Computed values

monoclinic (P21/c) Hf0.5Zr0.5O2 with Ga on 6.25% of the cation sites, Sc on 6.25% of the cation sites and compensating vacancies on 3.12% of the O sites, stress-free, one quasi-random Hf14Zr14Ga2Sc2O62 cell; DFT-PBEsol (remark: not checked against measurements); shortest pseudocubic lattice parameter: 5.097 angstrom; middle pseudocubic lattice parameter: 5.166 angstrom; pseudocubic long-axis length: 5.271 angstrom
gas-phase reaction BH2(NHtBu) → BH2 + NHtBu; a collision-limit estimate on CCSD(T)//PBE0-D3(BJ) (remark: not checked against measurements); log10 of an upper bound on the high-pressure rate constant in s⁻¹ at 200 °C: -43.2; log10 of an upper bound on the high-pressure rate constant in s⁻¹ at 300 °C: -32.3; log10 of an upper bound on the high-pressure rate constant in s⁻¹ at 400 °C: -24.5
SiCl2F2_ads → SiCl2F_ads + F_ads on silicon-terminated CoSi2(111); rev-vdW-DF2; d(F–Si) at the transition state for the bond being cleaved: 1.70 angstrom; imaginary frequency of the transition state (magnitude, rigid slab): 123 cm⁻¹; q_ads(TS), net Bader charge: -0.37 e; ZPE correction to the forward barrier: -0.04 eV
diamond cubic Si (Fd-3m), Zr on Si's site; DFT-HSE06; highest thermodynamically stable charge state: 1 e; lowest stable defect charge state: 0.00 e
MnCl2 (10-14), reaction Mn* + PMe3(g) → Mn(PMe3)* at a top Mn atom (originally bonded to 5 Cl), 1.58 nm² surface cell; HSE06-D3(BJ)//r²SCAN+rVV10 (remark: not checked against measurements); ΔE_uptake of the ligand: -1.33 eV
proton bound to O at the 180° domain wall on (11-20) in R3c LiTaO3, wall of Y type, charge +1, defect at (0.25, 0.625, 0.875) in the non-polar parent phase's rhombohedral cell, coverage of one defect per 81 Å² of wall; PBEsol on r²SCAN+rVV10 geometries (remark: not checked against measurements; uncorrected for its images' field, which can attract the wall); activation energy of the single wall step that crosses the defect, taken in the easier direction: 0.044 eV; ΔE‡ of the domain-wall step through the defect, harder direction: 0.056 eV; overall activation energy for the domain wall to cross the defect, easier direction: 0.663 eV; maximum cumulative energy rise as the domain wall passes the defect, harder direction: 0.681 eV
H/Ru(0001) (θ = 1 ML, fcc hollows), bis(ethylcyclopentadienyl)ruthenium adsorbed, lateral cell area 1.01 nm², under 10 Pa of gas; transition-state theory on optB88-vdW//r²SCAN+rVV10 (remark: not checked against measurements; another reaction may be faster); log10 of the equilibrium fractional coverage by the intact molecule at 250 °C, ignoring reactions: -3.1
bare copper(111), reaction Hf(NEtMe)4 → Hf(NEtMe)3* + NEtMe* (Hf(NEtMe)4 = tetrakis(ethylmethylamido)hafnium) at a full inhibitor layer of acetylacetone (enol) (bound by Hacac → C5H7O2* + ½ H2; 2.7 per nm²), lateral cell area 1.48 nm², under 10 Pa of gas; transition-state theory on rev-vdW-DF2//r²SCAN+rVV10 (remark: not checked against measurements; from a constrained structure, not a true saddle; the inhibitors move aside, over an unknown barrier; the top may be a constrained point on the way into the layer; with estimated vibrations); kB T² d ln k/dT for the reaction from the adsorbed state at 250 °C: 1.05 eV; lg(k/s⁻¹) for the reaction starting from the adsorbed state, 250 °C: 3.0; log10 of the reactive sticking probability at 250 °C: -8.9